Computed values

InAlSe3 (Cmc21) by r2SCAN+rVV10 -> average Bader charge of In 1.26 e, average Bader charge of Al 2.21 e, average Bader charge of Se -1.16 e